DFT (PBEsol) gives tetragonal lead titanate [#99] ((001) plane strained biaxially by -3.6%) a lowest optical phonon frequency at Γ (imaginary shown as negative) of 102.2 cm⁻¹, an ε_∞ (isotropic average) of 6.539, a directionally averaged long-wavelength refractive index of 2.557 and a n_e − n_o of -0.067. Measurements on unstrained PbTiO3 (P4mm) find an electronic permittivity of 6.25. Measurements on unstrained PbTiO3 (tetragonal, P4mm) find a refractive index of 2.75 (at 589 nm).